First-principles data

r2SCAN meta-GGA run on OsCe2LiO6 (space group #14) finished: harmonic mean of the directional hole effective masses = 1.994 m_0, largest local magnetic moment (spin contribution) = 0.974 Bohr magnetons
DFT (PBEsol) run on Cd2BiSbO6 (space group R-3), on the lattice of Zn2BiSbO6 finished: absorption edge at α = 10 μm⁻¹ = 2.977 eV, reflectance at 589 nm = 19.31 %, real part of the complex refractive index at 589 nm = 2.568, optical constant k at λ = 589 nm = 0.014, real part of the complex refractive index at 193 nm = 2.061, optical constant k at λ = 193 nm = 1.106
HSE06 hybrid DFT run on GaAlLi2K4P4 (space group #23), pressurized to 4 GPa finished: calculated VBM–CBM gap = 2.7 eV
r2SCAN meta-GGA run on L12 Fe3Pt (space group Pm-3m), +1% biaxial strain in the (111) plane (remark: doubtful) finished: strain energy = -5.083 meV per atom